{"formula": "yttrium copper antimonide YCuSb2", "sg": "No. 129", "case": "(100) surface plane, 10.6 Å thick film", "xc": "TASK", "density of states within about 0.2 eV of the Fermi level [states/eV per atom]": 0.329}
{"formula": "hafnium silicide Hf3Si", "sg": "No. 82", "case": "(110) surface plane, 7.6 Å thick film", "xc": "DFT-HSE06", "density of states within about 0.2 eV of the Fermi level [states/eV per atom]": 0.597}
{"formula": "Ca2RuZn6", "sg": "P-3m1", "xc": "DFT (LDA)", "density of states within about 0.2 eV of the Fermi level [states/eV per atom]": 0.418}
{"formula": "intermetallic CrRuIrGa", "case": "(110) thin film, around 10 angstroms thick, outermost chromium swapped out for vanadium", "xc": "DFT-PBEsol", "density of states within about 0.2 eV of the Fermi level [states/eV per atom]": 0.789, "spin polarisation near the Fermi level [%]": 45.81, "largest spin moment on one atom [μB]": 2.114}
{"formula": "CeHg", "sg": "Pm-3m", "case": "(110) surface, 8.0 Å film", "xc": "DFT-PBEsol", "density of states within about 0.2 eV of the Fermi level [states/eV per atom]": 4.997, "spin polarisation near the Fermi level [%]": 78.90, "largest spin moment on one atom [μB]": 1.057}
{"formula": "intermetallic NbNiSn", "sg": "No. 216", "case": "(110) surface plane, 6.3 Å thick film", "xc": "DFT (LDA)", "density of states within about 0.2 eV of the Fermi level [states/eV per atom]": 0.616}
{"formula": "intermetallic Nb2MoZn", "sg": "No. 123", "xc": "rev-vdW-DF2", "density of states within about 0.2 eV of the Fermi level [states/eV per atom]": 0.510, "mean Fermi velocity [10⁵ m/s]": 4.200}
{"formula": "magnesium rhodium nickel antimonide Mg2RhNiSb2", "sg": "No. 72", "case": "(010) surface plane, 6.2 Å thick film", "xc": "DFT-PBEsol", "density of states within about 0.2 eV of the Fermi level [states/eV per atom]": 0.954}
{"formula": "ZrNbTe4", "sg": "C2/m", "case": "sheet, 1 layer", "xc": "r2SCAN+D3(BJ)", "density of states within about 0.2 eV of the Fermi level [states/eV per atom]": 0.533}
{"formula": "intermetallic SrCaAg", "sg": "No. 107", "xc": "SCAN", "density of states within about 0.2 eV of the Fermi level [states/eV per atom]": 0.802, "mean Fermi velocity [10⁵ m/s]": 4.534}
{"formula": "CrIr2Rh", "sg": "I4/mmm", "case": "(100) surface, 3.8 Å film", "xc": "DFT-PBEsol", "density of states within about 0.2 eV of the Fermi level [states/eV per atom]": 1.622, "spin polarisation near the Fermi level [%]": 0.25}
{"formula": "In2AlTe4", "sg": "I-42m", "case": "(101) surface, 5.7 Å film", "xc": "DFT-PBEsol", "density of states within about 0.2 eV of the Fermi level [states/eV per atom]": 0.607}
{"formula": "hafnium molybdenum germanide HfMoGe", "sg": "No. 62", "case": "(001) surface plane, 4.1 Å thick film", "xc": "r2SCAN+D3(BJ)", "density of states within about 0.2 eV of the Fermi level [states/eV per atom]": 0.854}
{"formula": "hafnium zirconium titanium nitride Hf3Zr2Ti2N7", "sg": "No. 12", "case": "(001) surface plane, 13.9 Å thick film", "xc": "DFT-HSE06", "density of states within about 0.2 eV of the Fermi level [states/eV per atom]": 0.327}
{"formula": "intermetallic YPdZn", "sg": "No. 189", "case": "(10-10) surface plane, 12.5 Å thick film", "xc": "WC", "density of states within about 0.2 eV of the Fermi level [states/eV per atom]": 0.737}
{"formula": "francium lead antimonide FrPbSb", "sg": "No. 12", "xc": "r2SCAN+SOC", "density of states within about 0.2 eV of the Fermi level [states/eV per atom]": 0.150}
{"formula": "D019 WIr3", "sg": "No. 194", "case": "(10-10) surface plane, 19.0 Å thick film", "xc": "DFT-HSE06", "remark": "doubtful", "density of states within about 0.2 eV of the Fermi level [states/eV per atom]": 0.485}
{"formula": "Ca3PdCu", "sg": "P21/m", "case": "(010) surface, 6.3 Å film", "xc": "DFT-PBEsol", "density of states within about 0.2 eV of the Fermi level [states/eV per atom]": 0.631}
{"formula": "intermetallic V8Sn", "case": "(101) thin film, around 12 Å thick, {310} surface in the parent cubic setting, substitutional Pb on the outermost Sn sites", "xc": "DFT-r2SCAN", "density of states within about 0.2 eV of the Fermi level [states/eV per atom]": 1.042}
{"formula": "intermetallic SrSc4Zn5", "sg": "No. 123", "case": "(110) surface plane, 9.6 Å thick film", "xc": "DFT-HSE06", "density of states within about 0.2 eV of the Fermi level [states/eV per atom]": 0.738}
{"formula": "intermetallic Mg2Pd2Ga3", "case": "(001) thin film, thickness t ≈ 12 Å (ordered-cell indices), Al substitution at the outermost Ga sites", "xc": "DFT-HSE06", "density of states within about 0.2 eV of the Fermi level [states/eV per atom]": 0.275}
{"formula": "titanium arsenide Ti2As", "sg": "No. 62", "case": "(001) surface plane, 16.3 Å thick film", "xc": "DFT-r2SCAN", "density of states within about 0.2 eV of the Fermi level [states/eV per atom]": 0.852}
{"formula": "intermetallic Ir2AuZn3", "sg": "No. 123", "case": "(110) surface plane, 6.5 Å thick film", "xc": "r2SCAN+SOC", "density of states within about 0.2 eV of the Fermi level [states/eV per atom]": 0.623}
{"formula": "Ti4C2SbP", "sg": "No. 187", "case": "(11-20) surface plane, 6.3 Å thick film", "xc": "DFT-PBEsol", "density of states within about 0.2 eV of the Fermi level [states/eV per atom]": 0.564}
{"formula": "manganese iron boride Mn2FeB2", "sg": "No. 127", "case": "(101) surface plane, 9.0 Å thick film", "xc": "HISS", "density of states within about 0.2 eV of the Fermi level [states/eV per atom]": 0.153, "spin polarisation near the Fermi level [%]": 47.83, "largest spin moment on one atom [μB]": 3.819}
{"formula": "Ca2N2I", "sg": "No. 15", "case": "(010) surface plane, 6.1 Å thick film", "xc": "DFT (LDA)", "density of states within about 0.2 eV of the Fermi level [states/eV per atom]": 0.343}
{"formula": "PdGaAl", "sg": "I4mm", "case": "(100) surface, 6.7 Å film", "xc": "r2SCAN+D3(BJ)-ATM", "density of states within about 0.2 eV of the Fermi level [states/eV per atom]": 0.392}
{"formula": "intermetallic Fe2Co2Ni", "sg": "No. 107", "case": "(100) surface plane, 6.1 Å thick film", "xc": "DFT-HSE06", "remark": "doubtful: the run may have ended in a false, metastable or unconverged electronic or spin state", "density of states within about 0.2 eV of the Fermi level [states/eV per atom]": 0.268, "spin polarisation near the Fermi level [%]": -26.99, "largest spin moment on one atom [μB]": 3.259}
{"formula": "intermetallic TaAu2Cu", "sg": "No. 123", "xc": "DFT-HSE06", "density of states within about 0.2 eV of the Fermi level [states/eV per atom]": 0.414, "mean Fermi velocity [10⁵ m/s]": 7.806}
{"formula": "intermetallic V2WCr3", "sg": "No. 65", "xc": "HSEsol", "density of states within about 0.2 eV of the Fermi level [states/eV per atom]": 0.472}
{"formula": "intermetallic Ba5Sr4", "sg": "No. 139", "case": "(100) surface plane, 21.5 Å thick film", "xc": "r2SCAN+SOC", "density of states within about 0.2 eV of the Fermi level [states/eV per atom]": 1.415}
{"formula": "BaAg3In", "case": "(100) film, about 8 Å thick", "xc": "DFT-r2SCAN", "density of states within about 0.2 eV of the Fermi level [states/eV per atom]": 0.575}